DFT results

| Crystal | Symmetry | System | Theory | Result |
|---|---|---|---|---|
| rock salt vanadium nitride | Fm-3m | - | DFT-LDA | electronic density of states near the Fermi level (within about 0.2 eV) 0.840 states/eV per atom |
| ZrMoC2 | P4/mmm | +1.5% uniaxial strain along [001] | DFT (PBEsol) | electronic density of states near the Fermi level (within about 0.2 eV) 0.425 states/eV per atom; mean magnitude of the group velocity on the Fermi surface 6.250 10⁵ m/s; energy difference ΔE with respect to the unstrained lattice 4.511 meV per atom; stress along the uniaxial loading direction (positive for tension) 8.242 GPa |
| ReB4 | Immm | +2.25% biaxial strain in the (010) plane | DFT-LDA | electronic density of states near the Fermi level (within about 0.2 eV) 0.223 states/eV per atom |
| AlB2-type titanium diboride | P6/mmm | - | SCAN | electronic density of states near the Fermi level (within about 0.2 eV) 0.126 states/eV per atom |